First-principles data

DFT (r2SCAN) gives Rh2Ba6Te in P-31m, no. 162 an elastic constant C11 of 31.8 GPa, an elastic constant C12 of 18.2 GPa, an elastic constant C13 of 12.5 GPa, an elastic constant C33 of 27.6 GPa, an elastic constant C44 of 7.1 GPa and an elastic constant C15 of -3.4 GPa.

DFT (r2SCAN) gives alpha-Cr2BaO7 an elastic constant C44 of 13.0 GPa, an elastic constant C55 of 19.4 GPa, an elastic constant C66 of 20.5 GPa, an elastic constant C15 of -0.3 GPa, an elastic constant C25 of -5.2 GPa and an elastic constant C35 of -4.1 GPa.

DFT (r2SCAN) predicts that Ga3PdZr2 in P63/mmc, no. 194 has an elastic constant C11 of 228 GPa, an elastic constant C12 of 86.6 GPa, an elastic constant C13 of 85.1 GPa, an elastic constant C33 of 249 GPa and an elastic constant C44 of 70.2 GPa.

r2SCAN+rVV10 predicts that SiSeS in P21/c has an elastic constant C11 of 18.3 GPa, an elastic constant C12 of 12.4 GPa, an elastic constant C13 of 8.8 GPa, an elastic constant C22 of 27.6 GPa, an elastic constant C23 of 8.8 GPa and an elastic constant C33 of 61.3 GPa.